Computed values

Compound & System & Method & Remark & Result \\
\hline
Ca-Si co-doped wurtzite AlN with 16.7% Ca and 16.7% Si on the cation sites & (0001) film, -2% biaxial strain, one Al32Ca8Si8N48 SQS & r2SCAN+rVV10 & - & mean BEC of Al perpendicular to c 2.58 e; Z*33(Al), mean, with axis 3 along c 2.70 e; mean BEC of Ca perpendicular to c 2.22 e; Z*33(Ca), mean, with axis 3 along c 2.21 e; mean BEC of Si perpendicular to c 3.09 e; Z*33(Si), mean, with axis 3 along c 3.19 e \\
wurtzite AlN containing 33.3 at.% lanthanum relative to total cations & (0001) film, -1% biaxial strain, one Al32La16N48 SQS & r2SCAN+rVV10 & - & mean BEC of Al perpendicular to c 2.64 e; Z*33(Al), mean, with axis 3 along c 2.76 e; mean BEC of La perpendicular to c 3.87 e; Z*33(La), mean, with axis 3 along c 3.94 e; mean BEC of N perpendicular to c -3.05 e; Z*33(N), mean, with axis 3 along c -3.15 e \\
wz-AlN with Si and compensating vacancies on 6.25% and 2.08% of the cation lattice sites, respectively & (0001) film, -2% biaxial strain, one Al44Si3N48 SQS & r2SCAN+rVV10 & - & mean BEC of Al perpendicular to c 2.54 e; Z*33(Al), mean, with axis 3 along c 2.68 e; mean BEC of Si perpendicular to c 3.06 e; Z*33(Si), mean, with axis 3 along c 3.16 e; mean BEC of N perpendicular to c -2.52 e; Z*33(N), mean, with axis 3 along c -2.65 e \\
tetragonal (P42/nmc) HfO2 with Al on 6.25% of the cation sites and compensating vacancies on 1.56% of the O sites & clamped to the polar phase's (001) plane at +3% biaxial strain, in its own lowest orientation, one quasi-random Hf30Al2O63 cell & r2SCAN+rVV10 & the tetragonal cell is distorted, and is tetragonal only on average & mean Z* of Al 3.12 e; mean Z* of Hf 5.07 e; mean Z* of O -2.51 e \\
wurtzite AlN containing 8.33 at.% chromium relative to total cations & zero pressure, one Al44Cr4N48 SQS & r2SCAN+rVV10 & the cell is held, and may deform if free & mean BEC of Al perpendicular to c 2.58 e; Z*33(Al), mean, with axis 3 along c 2.73 e; mean BEC of Cr perpendicular to c 2.29 e; Z*33(Cr), mean, with axis 3 along c 2.22 e; mean BEC of N perpendicular to c -2.56 e; Z*33(N), mean, with axis 3 along c -2.69 e \\
wurtzite AlN with Sr on 4.17% of the cation sites and Zr on 4.17% of the cation sites & stress-free, one quasi-random Al44Sr2Zr2N48 cell & r2SCAN+rVV10 & - & mean BEC of Al perpendicular to c 2.56 e; Z*33(Al), mean, with axis 3 along c 2.72 e; mean BEC of Sr perpendicular to c 2.33 e; Z*33(Sr), mean, with axis 3 along c 2.30 e; mean BEC of Zr perpendicular to c 3.79 e; Z*33(Zr), mean, with axis 3 along c 4.23 e \\
HfO2:(Al,F) in the polar Pca2₁ phase, 3.12% cation-site Al and 1.56% anion-site F & zero pressure, one Hf31AlO63F SQS & r2SCAN+rVV10 & - & mean Z* of Al 3.41 e; mean Z* of Hf 5.18 e; mean Z* of O -2.58 e; mean Z* of F -1.49 e \\
wurtzite Al0.83Sc0.17N containing 33.3 at.% gallium relative to total cations & zero pressure, one Al24Ga16Sc8N48 SQS & r2SCAN+rVV10 & - & mean BEC of Al perpendicular to c 2.60 e; Z*33(Al), mean, with axis 3 along c 2.72 e; mean BEC of Ga perpendicular to c 2.62 e; Z*33(Ga), mean, with axis 3 along c 2.74 e; mean BEC of Sc perpendicular to c 3.01 e; Z*33(Sc), mean, with axis 3 along c 3.24 e \\
Mg-Ti co-doped wurtzite AlN with 8.33% Mg and 8.33% Ti on the cation sites & (0001) film, 0% biaxial strain, one Al40Mg4Ti4N48 SQS & r2SCAN+rVV10 & - & mean BEC of Al perpendicular to c 2.58 e; Z*33(Al), mean, with axis 3 along c 2.74 e; mean BEC of Mg perpendicular to c 1.82 e; Z*33(Mg), mean, with axis 3 along c 2.12 e; mean BEC of Ti perpendicular to c 3.40 e; Z*33(Ti), mean, with axis 3 along c 3.86 e \\
Zn-Ge co-doped wurtzite AlN with 25% Zn and 25% Ge on the cation sites & zero pressure, one Al24Zn12Ge12N48 SQS & r2SCAN+rVV10 & - & mean BEC of Al perpendicular to c 2.62 e; Z*33(Al), mean, with axis 3 along c 2.74 e; mean BEC of Zn perpendicular to c 1.85 e; Z*33(Zn), mean, with axis 3 along c 1.99 e; mean BEC of Ge perpendicular to c 3.10 e; Z*33(Ge), mean, with axis 3 along c 3.22 e \\
Mg-Ta co-doped wurtzite AlN with 16.7% Mg and 8.33% Ta on the cation sites & (0001) film, -1% biaxial strain, one Al36Mg8Ta4N48 SQS & r2SCAN+rVV10 & - & mean BEC of Al perpendicular to c 2.59 e; Z*33(Al), mean, with axis 3 along c 2.71 e; mean BEC of Mg perpendicular to c 1.82 e; Z*33(Mg), mean, with axis 3 along c 2.02 e; mean BEC of Ta perpendicular to c 3.69 e; Z*33(Ta), mean, with axis 3 along c 4.18 e \\
Al,Gd-codoped polar orthorhombic (Pca2_1) ZrO2 with Al on 3.12% and Gd on 3.12% of the cation sites and compensating vacancies on 1.56% of the O sites & zero pressure, one Zr30AlGdO63 SQS & r2SCAN+rVV10 & - & mean Z* of Al 3.12 e; mean Z* of Zr 5.34 e; mean Z* of Gd 4.05 e; mean Z* of O -2.66 e \\